Calculated properties

r2SCAN+rVV10 predicts that Si9C9F (P3m1, no. 156) has a volume of 10 Å³ per atom.

DFT-PBEsol gives LaNiGa (Pnma) a net magnetic moment μ of 0.0 μB/atom.

DFT-r2SCAN predicts that Mg(BF4)2 (I4/m, no. 87) has a volume of 15 Å³ per atom.

DFT-r2SCAN predicts that TaO(AsO4) (P41212) has a formation energy per atom of -2.2 eV atom⁻¹.

r2SCAN+U gives Ce3(PO4)4 (P3_221, no. 154) (spin polarisation off) a ρ of 3.62 g/cm^3.

DFT-r2SCAN predicts that Zr3CuBe5 intermetallic (P-62m, no. 189) has a net magnetic moment μ of 0.0 μB/atom.

DFT-r2SCAN gives the (100) surface of zirconium indium nitride Zr6In2N (Fm-3m, no. 225) a surface energy of 1.6 J/m².

DFT-r2SCAN gives BaSr4Ni intermetallic (C2/c, no. 15) a net magnetic moment μ of 0.0 μB/atom.

DFT-r2SCAN predicts that the barium iridium boride BaIr2B2 (I4/mmm, no. 139) has a ρ of 10.16 g/cm^3, an E_hull (compound itself excluded from the hull) of -32 meV/atom, a cohesive energy of the solid of 6.34 eV atom⁻¹ and a density of states at the Fermi energy of 0.23 per eV per atom.

DFT-r2SCAN predicts that the (100) surface of nickel germanide Ni7Ge3 (C2/m, no. 12) (remark: on (100), next to Ni) has a r2SCAN E_act for surface dissociation of H2O (gas-phase initial state) of 0.72 eV, an energy barrier for H2O dissociation from the molecularly adsorbed state (r²SCAN) of 1.21 eV and a DFT-r2SCAN transition-state energy for bond cleavage in H2O of 0.72 eV.

DFT-HSE06 predicts that Sr4As2Te (I-42d, no. 122) has a calculated minimum direct energy gap of 2.22 eV and a calculated E_g^SOC of 2.10 eV.

r2SCAN+rVV10 predicts that CsZn2ScS4 (P-3m1) has a net magnetic moment μ of 0.0 μB/atom.